Calculated properties

With ωB97M-V/SMD//B3LYP-D4 with no outer waters, we obtain for aqueous [Pt(C3H4N2)(OH)4(H2O)] (octahedral, singlet, ligand bound by 1 ring N, protonated at ring N; ligand, in any protonation state: pyrazole) a Wiberg bond order from Pt to the ligand's ring N of 0.39, a lowest Wiberg bond order from Pt to hydroxide of 0.45, a highest Wiberg bond order from Pt to hydroxide of 0.61 and a Wiberg bond order from Pt to water of 0.27.